Crystal & System & Method & Remark & Result \\
\hline
pyrrole adsorbed on fluorinated α-Al2O3(0001), with 15.3 bridging F per nm² & non-dissociative adsorption, θ = 0.73 nm⁻² & rev-vdW-DF2//r2SCAN+rVV10 & not checked against measurements & adsorption energy (negative if bound) -0.28 eV \\
CHF$_{3}$ on clean C54-TiSi$_{2}$(001) & non-dissociative adsorption, θ = 0.64 nm⁻² & r2SCAN+rVV10 & not checked against measurements; the thin slab distorts; the surface is metastable, as it has a lower form & adsorption energy (negative if bound) -0.50 eV \\
Ru(chd)(CO)3 adsorbed on Ru(10-15) & chd: 1,3-cyclohexadiene & optB88-vdW//rev-vdW-DF2 & the same calculation in rev-vdW-DF2 missed its lab check; some starts fell apart, so it may be short-lived & adsorption energy (negative if bound) -3.80 eV; formation energy (against Ru(s), CH4(g), H2O(g) and H2(g)) 7.89 eV \\
SiI2 adsorbed on Co/Si-terminated CoSi(100) precovered with 7.7 O per nm² & 1.17 nm² cell & optB88-vdW//rev-vdW-DF2 & the same calculation in rev-vdW-DF2 missed its lab check on clean surfaces; the surface itself rearranges; the layer rearranges into a higher form than its reference, and a lower one may exist; the layer has a lower arrangement that the search missed & adsorption energy (negative if bound) -3.13 eV \\
BiCl$_{3}$ on clean Cu(111) & non-dissociative adsorption, θ = 1.14 nm⁻² & vdW-DF2 & the same calculation in r2SCAN+rVV10 missed its lab check; at best metastable, as a reacted form is lower in r2SCAN+rVV10 & adsorption energy (negative if bound) -0.42 eV \\
acetic acid adsorbed on bare Si(100), with buckled dimers (p(2×2)) & non-dissociative adsorption, θ = 0.85 nm⁻² & RPA+rSE@PBEsol//r2SCAN+rVV10 & the same calculation in CCSD(T)-corrected RPA+rSE missed its lab check & adsorption energy (negative if bound) -1.64 eV \\
adsorbed MoO$_{2}$Cl$_{2}$ on the hydroxylated ($\bar{1}$11) surface of monoclinic ZrO$_{2}$, with 4.5 bridging OH groups per nm² & non-dissociative adsorption, θ = 0.75 nm⁻² & ωB97M-V//r2SCAN+rVV10 & not checked against measurements; a bond of the surface opens & adsorption energy (negative if bound) -2.68 eV \\
amorphous SiO$_{2}$ bearing 4.1 OH per nm², with adsorbed COS & non-dissociative adsorption, θ = 0.69 nm⁻² & rev-vdW-DF2//r2SCAN+rVV10 & the same calculation in r2SCAN+rVV10 missed its lab check; one small patch, and a learned potential made the glass; the surface is metastable, as it has a lower form & adsorption energy (negative if bound) -0.44 eV \\
benzotriazole adsorbed on Mo(110), with half a layer of O in threefold hollows (2×1) & coverage 0.89 per nm², intact & r2SCAN+rVV10 & not checked against measurements & adsorption energy (negative if bound) -2.20 eV \\
CH4 adsorbed on amorphous InGaZnO4 with 6.9 OH per nm² & coverage 0.86 per nm², intact & ωB97M-V//r2SCAN+rVV10 & not checked against measurements; one small patch, and a learned potential made the glass; the surface is metastable, as it has a lower form & adsorption energy (negative if bound) -0.28 eV \\
NH3 adsorbed on hydroxylated bixbyite In2O3(111), with 3.4 bridging OH per nm² & coverage 0.56 per nm², intact & RPA@PBEsol//r2SCAN+rVV10 & not checked against measurements & adsorption energy (negative if bound) -0.96 eV \\
CH2NH adsorbed on Ni/Si-terminated NiSi(111) & - & RPBE//rev-vdW-DF2 & the same calculation in rev-vdW-DF2 missed its lab check & adsorption energy (negative if bound) -1.69 eV; formation energy (against CH4(g), NH3(g) and H2(g)) 0.76 eV \\
adsorbed SiCl(CH$_{3}$)$_{3}$ on W(110) & - & optB88-vdW//rev-vdW-DF2 & the same calculation in rev-vdW-DF2 missed its lab check & adsorption energy (negative if bound) -0.74 eV; formation energy (against CH4(g), SiH4(g), HCl(g) and H2(g)) -1.12 eV \\
RhF$_{4}$ adsorbed on RhSi(011) (MnP type, b < a < c setting) with Si termination & - & RPBE//rev-vdW-DF2 & the same calculation in rev-vdW-DF2 missed its lab check & adsorption energy (negative if bound) -4.57 eV; formation energy (against Rh(s), HF(g) and H2(g)) 0.09 eV \\
RuF5 adsorbed on Ru/Si-terminated CsCl-type RuSi(110) & - & r2SCAN+rVV10//rev-vdW-DF2 & the same calculation in rev-vdW-DF2 missed its lab check; some starts fell apart, so it may be short-lived & adsorption energy (negative if bound) -4.54 eV; formation energy (against Ru(s), HF(g) and H2(g)) -0.49 eV \\
Si$_{2}$H$_{6}$ on an initially clean (100) surface of TiN & non-dissociative adsorption, θ = 0.86 nm⁻² & r2SCAN+rVV10 & this method missed its lab check & adsorption energy (negative if bound) -1.11 eV \\
SiH$_{4}$ adsorbed on the clean β-Si$_{3}$N$_{4}$(0001) surface & non-dissociative adsorption, θ = 0.67 nm⁻² & RPA+rSE@PBEsol//r2SCAN+rVV10 & not checked against measurements; the surface is metastable, as it has a lower form; at best metastable, as a reacted form is lower in r2SCAN+rVV10 & adsorption energy (negative if bound) -0.91 eV \\
SiCl$_{4}$ on an initially clean (10$\bar{1}$0) surface of AlN & non-dissociative adsorption, θ = 1.08 nm⁻² & RPA@PBEsol//r2SCAN+rVV10 & not checked against measurements; at best metastable, as a reacted form is lower in r2SCAN+rVV10 & adsorption energy (negative if bound) -0.48 eV \\
PtI$_{2}$ adsorbed on Si-terminated PtSi(011) (axes b < a < c) & - & rev-vdW-DF2 & this method missed its lab check & adsorption energy (negative if bound) -4.55 eV; formation energy (against Pt(s), HI(g) and H2(g)) -2.79 eV \\
SiMe3(NMe2) adsorbed on a free monolayer of MoS2 & non-dissociative adsorption, θ = 0.72 nm⁻² & ωB97M-V//r2SCAN+rVV10 & not checked against measurements & adsorption energy (negative if bound) -0.66 eV \\
adsorbed CH$_{3}$ on Ir(211) & - & r2SCAN+rVV10//rev-vdW-DF2 & the same calculation in rev-vdW-DF2 missed its lab check & adsorption energy (negative if bound) -2.73 eV; formation energy (against CH4(g) and H2(g)) -0.39 eV \\
SiH$_{4}$ on GaN(10$\bar{1}$0) with OH on all top Ga sites and H on all top N sites, one per site & non-dissociative adsorption, θ = 1.01 nm⁻² & HSE06-D3//r2SCAN+rVV10 & not checked against measurements & adsorption energy (negative if bound) -0.36 eV \\
CpH adsorbed on Rh(111) & - & optB88-vdW//rev-vdW-DF2 & the same calculation in rev-vdW-DF2 missed its lab check & adsorption energy (negative if bound) -2.19 eV; formation energy (against CH4(g) and H2(g)) 3.78 eV \\
B$_{2}$H$_{6}$ on an initially clean (110) surface of NiAl & non-dissociative adsorption, θ = 1.08 nm⁻² & rev-vdW-DF2 & the same calculation in r2SCAN+rVV10 missed its lab check; partly dissociated, with a bond stretched by over 18%; at best metastable, as a reacted form is lower in r2SCAN+rVV10 & adsorption energy (negative if bound) -0.09 eV \\